{"formula": "cobalt metal", "sg": "P6_3/mmc", "case": "sheared along [1-100] on the (0001) plane with hydrostatic pressure held at 4 GPa, remaining stresses relaxed, stress and strain referenced to the hydrostatically compressed crystal", "xc": "PBEsol", "total magnetic moment per 2-atom cell at 0% shear strain [μB]": 3.12, "total magnetic moment per 2-atom cell at 1.4% shear strain [μB]": 3.12, "total magnetic moment per 2-atom cell at 3.5% shear strain [μB]": 3.12, "total magnetic moment per 2-atom cell at 7% shear strain [μB]": 3.13, "total magnetic moment per 2-atom cell at 8.8% shear strain [μB]": 3.14, "total magnetic moment per 2-atom cell at 9.5% shear strain [μB]": 3.14}